1. triclinic C12H11N3O2 (space group P-1): r2SCAN+rVV10 hole mass (along b) 7.7 m_e, hole mass (at 7° from a) 30 m_e
2. Tl3Hg2Cl7 (space group I4/mmm): r2SCAN+rVV10 hole mass (in the ab plane) 1.1 m_e, hole mass (along c) 14 m_e
3. CsLiUBr6 (space group P-31c): r2SCAN+U hole mass (in the ab plane) 12 m_e
4. monoclinic Li4FeCr3O8 (space group C2/m): r2SCAN+U hole mass (at 16° from [10−1]) 6.5 m_e, hole mass (at 23° from [101]) 25 m_e, hole mass (along b) 29 m_e
5. triclinic C19H14N4OS (space group P-1): r2SCAN+rVV10 hole mass (at 14° from [110]) 5.4 m_e, hole mass (at 16° from [1−10]) 23 m_e
6. monoclinic SbClF3 (space group Pm): r2SCAN+rVV10 hole mass (at 12° from c) 0.56 m_e, hole mass (along b) 7.5 m_e, hole mass (at 12° from the normal to the bc plane) 9.3 m_e
7. Na2CeMnS4 (space group Imma): r2SCAN hole mass (along a) 0.73 m_e, hole mass (along b) 1.7 m_e
8. tetragonal Tl3ZnCl5 (space group I4/mcm): r2SCAN+rVV10 hole mass (in the ab plane) 1.0 m_e, hole mass (along c) 14 m_e
9. Li2MnBr4 (space group Cmmm): r2SCAN+U hole mass (along c) 0.65 m_e, hole mass (along a) 4.6 m_e
10. triclinic CuC3N3H4Cl (space group P-1): r2SCAN+rVV10 hole mass (at 16° from [10−1]) 9.4 m_e, hole mass (at 11° from b) 11 m_e
11. TlSrF3 (space group R3c): r2SCAN hole mass (in the ab plane) 7.9 m_e, hole mass (along c) 2.4 m_e
12. orthorhombic CsMgZn3P3 (space group Pmm2): r2SCAN hole mass (along a) 0.93 m_e, hole mass (along b) 1.1 m_e, hole mass (along c) 2.2 m_e